First-principles data

compound & system & functional & remark & oxygen-17 quadrupolar coupling C_Q [MHz] & electric-field-gradient (EFG) asymmetry η \\
\hline
amorphous InGaZnO4 of low density (5.53 g/cm³) & O atom (bonded to 1 In, 1 Ga and 1 Zn; 3.73 Å from the defect) at interstitial H (charge +1; as a hydroxyl; nearest metals Zn at 2.3 Å, Ga at 2.5 Å, In at 2.6 Å, Zn at 2.8 Å and In at 2.9 Å) & r²SCAN & such values missed their lab check; a learned potential made the glass & 5.28 & 0.77 \\